First-principles data

Compound  Space group  System  Functional  Remark  Result
Na2TeCl2Br4  I4/m  -  PBEsol  -  density 3.472 g/cm³; mean distance to the nearest neighbour 2.723 Å; lattice constant a 7.496 Å; lattice constant c 9.602 Å; mean distance from the Na site to its 12 nearest neighbours 3.660 Å
Sc2S2Te  #71  -  r2SCAN  -  formation energy -1.96 eV/atom
LuAgF4  P4/mmm  -  LDA  doubtful  hole mass (harmonic mean over directions) 6.659 m_e
SrYIn4  #119  -  r2SCAN  -  density of states within about 0.2 eV of the Fermi level 0.557 states/eV per atom
HfZrSe2Te2  #156  -  r2SCAN  -  density of states within about 0.2 eV of the Fermi level 0.099 states/eV per atom
KClF2  #194  -  PBEsol  -  formation energy -1.74 eV/atom
BaCdTe2  #119  -  PBEsol  -  bulk modulus 38 GPa
HfSe  #194  in the unit cell of TiSe  HSE06  without LO-TO splitting  highest zone-center phonon 287 cm-1
Cu3VSe3Te  #160  in the unit cell of Cu3VS3Te  HSE06  -  mean distance to the nearest neighbour 2.359 Å; mean distance from the Se site to its 4 nearest neighbours 2.355 Å
HfNbCr4  #216  -  LDA  -  density of states within about 0.2 eV of the Fermi level 0.676 states/eV per atom
MnFe2Ni  I4/mmm  +2% biaxial strain in the (001) plane  MEAM (force field)  without LO-TO splitting  highest zone-center phonon 234 cm-1
Cd2Cu4S3Se3  P3m1  -  PET-MAD-S 1.6 (machine-learned potential)  -  lowest optical phonon at the zone centre (negative if imaginary) 23.05 cm⁻¹
HfTiN2Br2  #10  -  MACE-MPA-0+D3(BJ) (machine-learned potential)  -  formation energy -1.76 eV/atom
FeCo2Pb  #225  -  LDA  -  magnetic moment 1.26 μB/atom
InGaAl2Sb4  Amm2  -  PBEsol  -  volume 30.3 Å³/atom
K2MgCl2I2  #139  -  LDA  -  hole mass (harmonic mean over directions) 1.053 m_e